Calculated properties

formula	space group	method	remark	energy relative to the composition-weighted average of MgC<sub>2</sub> and BeC<sub>2</sub> in their P42/mnm forms [meV/atom]
MgBe3C8	Immm	r²SCAN+rVV10	doubtful: the cell and its end members may not have kept one structure	60.70